PBE run on ordered Cd0.5Hg0.5Te [R3m], substitutional antimony on the mercury site, sublattice concentration 1/7 finished: unit-cell parameter a = 4.725 Å, lattice parameter c = 23.22 Å, average nearest-neighbor distance at the 4-coordinate dopant site = 3.022 Å, per-atom volume change ΔV/V_0 = 2.192 %
PBEsol run on La2PbS4 [I-42d], substitutional gold on the lead site, sublattice concentration 1/4 finished: unit-cell parameter a = 8.643 Å, lattice parameter c = 8.734 Å, average nearest-neighbor distance at the 8-coordinate dopant site = 2.981 Å, per-atom volume change ΔV/V_0 = 0.038 %
r2SCAN+D3(BJ) run on TaWS2Se2 [P-6m2], substitutional bismuth on the selenium site, sublattice concentration 1/8 finished: unit-cell parameter a = 3.307 Å, lattice parameter c = 12.82 Å, average nearest-neighbor distance at the 3-coordinate dopant site = 2.916 Å, per-atom volume change ΔV/V_0 = 1.513 %
PBE run on Y6ScInN8 [C2/m], substitutional barium on the yttrium site (site 2 of 3), sublattice concentration 1/12 finished: unit-cell parameter a = 22.53 Å, b = 3.455 Å, lattice parameter c = 6.005 Å, average nearest-neighbor distance at the 6-coordinate dopant site = 2.623 Å, per-atom volume change ΔV/V_0 = 2.933 %